Calculated properties

orthorhombic Al2ZnGeN4 (Pmn2_1, no. 31); evGW0 from r2SCAN; Eg^dir (evGW₀): 5.09 eV
BaSr2Hf6N9 (P63/mmc); DFT-r2SCAN; E_form: -1.71 eV per atom
orthorhombic WTa2Dy2EuN6 (Cmcm, no. 63); DFT-r2SCAN; E_form: -1.39 eV per atom
rhombohedral MoNb3PbRbO12 (R3m, no. 160); DFT-r2SCAN; mass per unit volume: 5.63 g/cm^3; decomposition energy ΔEd (compound minus competing phases): 93 meV atom⁻¹; energy of cohesion: 5.94 eV per atom
orthorhombic ZrPbS3 (Pnma, no. 62); DFT-HSE06; computed smallest direct gap: 1.65 eV
CdPb (I41md); r2SCAN, for the best-conducting or the mean polarisation; energy of the first plasmon for the polarisation of highest conductivity or averaged over polarisations: 9.89 eV
NbZn2Ga (Cmcm); DFT-r2SCAN; magnetic moment per atom: 0.00 μB/atom
LiO2 (R-3m); DFT (LDA); G: 42 GPa; tensile modulus: 104 GPa